Calculated properties

Crystal	Symmetry	Case	Method	Remark	Result
Ag2NiPdO4	P2/m, no. 10	-	r2SCAN+U	may be too low, without LO-TO splitting	phonon cut-off frequency ν_max 638 1/cm
Ba4Mn2O7	Cmce	-	r2SCAN+U	-	rms vibrational amplitude of O in the a direction at 298 K 0.085 Å; rms displacement u_rms of O along [010] at T = 298 K 0.095 Å; root-mean-square displacement of oxygen along the c axis at 298 K 0.094 Å
Cu2GeO3	Imm2, no. 44	-	r2SCAN with spin–orbit coupling	The undoped crystal's own electrons and holes change the coefficient by 10 μV/K or more up to 10²⁰ per cm³ at 300 K, up to 10²¹ at 600 K and up to 10²¹ at 900 K, and the second set's often at heavier doping and lower temperature too. Those values, of which some even have their sign reversed, hang on the gap, and on giving electrons and holes the same relaxation time. r2SCAN can close a real gap. HSE06 gives these bands a gap of 1.30 eV	undoped conductivity σ divided by scattering time τ at room temperature 1.5 ×10¹⁸ per Ω m s; undoped conductivity σ divided by scattering time τ at 600 K 4.1 ×10¹⁸ per Ω m s; undoped conductivity σ divided by scattering time τ at 900 K 7.6 ×10¹⁸ per Ω m s
Sc3Rh5B2	P4/mbm	-	r²SCAN	-	ħω_max 78 meV
CrPSeS3	C2/m, no. 12	-	r2SCAN+rVV10	-	E above hull 0.0 meV atom⁻¹; atomisation energy per atom 3.78 eV atom⁻¹; mass per unit volume 3.35 g/cm^3
CdTe	P6_422, no. 181	-	r2SCAN+rVV10 and r2SCAN	signs depend on the cell's orientation	e14 0.31 C m⁻²
LiErO2	I4_1/amd, no. 141	holes	HSE06	-	peak thermoelectric power factor per relaxation time at room temperature 76 ×10¹⁰ W/(m K² s); peak thermoelectric power factor per relaxation time at 600 K 130 ×10¹⁰ W/(m K² s); peak thermoelectric power factor per relaxation time at 900 K 150 ×10¹⁰ W/(m K² s)
NiSi2P3	Imm2, no. 44	-	r²SCAN	-	rms vibrational amplitude of Ni in the a direction at 298 K 0.095 Å; rms displacement u_rms of Ni along [010] at T = 298 K 0.076 Å; root-mean-square displacement of nickel along the c axis at 298 K 0.074 Å; rms vibrational amplitude of Si in the a direction at 298 K 0.076 Å; rms displacement u_rms of Si along [010] at T = 298 K 0.078 Å; root-mean-square displacement of silicon along the c axis at 298 K 0.078 Å
Cu2SiS3	Cmc2_1, no. 36	-	r²SCAN	-	frequency-pressure slope of the highest phonon mode 6.0 cm-1/GPa; Grüneisen parameter of the highest-frequency mode 0.96; lowest mode Grüneisen parameter γi, excluding modes below 50 cm-1 -0.1; B 88 GPa
LiBaF3	Pm-3m, no. 221	-	r²SCAN	-	αe 4.30; electron polaron binding energy Ep 217 meV; polaron effective mass m*p (electron) 1.7 m_e; hole polaron coupling constant (Froehlich alpha) 11.3; mean polar LO phonon energy 47 meV
ScInSe2	R-3m, no. 166	-	r2SCAN+rVV10	-	E_f -1.36 eV atom⁻¹
Ti2S	Pnnm, no. 58	-	r²SCAN	-	vibrational contribution to the free energy at 50 K 49 meV atom⁻¹; vibrational contribution to the free energy at 100 K 48 meV atom⁻¹; vibrational contribution to the free energy at 200 K 39 meV atom⁻¹; vibrational contribution to the free energy at 298 K 20 meV atom⁻¹; vibrational contribution to the free energy at 600 K -76 meV atom⁻¹; vibrational contribution to the free energy at 1000 K -263 meV atom⁻¹